{"compound": "Fe2CoPd", "space_group": "Cmcm", "method": "EAM (force field)", "cell volume per atom [Å³/atom]": 12.2}